Simulation summary

compound; space group; system; measured; method; remark; conduction-band effective mass [m_0]
spinel ZnIn2O4; Fd-3m; -; -; LDA; -; 0.18
Sn3SSe5; Cm; 2D slab, 2 layers; -; r2SCAN+D3(BJ); doubtful; 0.32
SnCSi22; P1; -; -; PBE; doubtful; 0.29
Bi4SeS5; P21/m; -; -; PBE; -; 0.41
ordered Mo0.5W0.5O3; P-1; -; -; PBE+rVV10L+U; -; 0.75
HfZr2N4; Imma; -; -; PBEsol; -; 0.24
Mg3Si2GeN3P3; P31m; -; -; optB88-vdW; -; 0.43
ordered Mg0.25Zn0.75S0.75Se0.125Te0.125; Cm; -; -; PBEsol; -; 0.16
4H-SnS2; P63mc; sheet, 1 layer; -; LDA; -; 0.36
ordered GaTe0.5Se0.5; P6_3mc; 2D slab, 1 layer; -; LDA; -; 0.15
delta-GaSe; -; -; GaSe (phase not stated): electron mass = 1.6 m_e (along c, indirect-gap conduction band minimum); r2SCAN+D3(BJ)-ATM; -; 0.15
Al5InP6; Cm; -; -; PBEsol; doubtful; 0.32
Cs2NaAgF6; I4/mmm; -; -; AM05; -; 3.34
ordered Na0.5Li0.5Ta0.5Nb0.5O3; R3; -; -; PBEsol; -; 1.15
WSTe; P-3m1; 2D slab, 5 layers; -; PBE; doubtful: the gap is so narrow that the bands may be inverted; 0.68
ordered ZrSn0.5Ge0.5O4; Immm; -; -; PBE; -; 0.39
ordered WSe1.5Te0.5; Pmn2_1; -; -; LDA; doubtful; 0.60
K3NaTeSO8; P3m1; -; -; PBEsol; -; 0.73
Mg2SnZn9O12; P31m; -; -; LDA; -; 0.27
ZnSiPAs; Cc; -; -; PBEsol; -; 0.34
ordered Ba2Zr0.5Ti0.5SnO6; I4/mmm; -; -; PBE; -; 0.29
ordered In0.5Al0.5P; Cm; -; -; PBEsol; doubtful; 0.22
Li4CaPbTa4O14; Cmmm; -; -; PBEsol; -; 0.43
ScGa2AlO6; R3; -; -; PBEsol; -; 0.37
ordered SnS1.5Se0.5; C2/m; 2D slab, 2 layers; -; LDA; doubtful; 0.36
Ga2Al2P3N; I-42m; -; -; LDA; -; 0.20
ordered LiAl0.5Ga0.5O2; C222_1; -; -; LDA; -; 0.45
ordered Ba0.5Sr0.5F2; R-3m; -; -; LDA; -; 0.49
Be3ZnSTe3; R3m; -; -; PBE; doubtful; 0.26
BiSbSeTe2; R3m; 2D slab, 1 layer; -; PBE+D3(BJ); -; 0.10
ordered AlAs0.5Sb0.5; Pmn2_1; -; -; PBE; -; 0.40
Si5GeN8; I-4; -; -; revTPSS; -; 0.62